Simulation summary

r2SCAN+rVV10 run on Y2Sc2AlN5 in No. 166 finished: formation energy = -1.89 eV per atom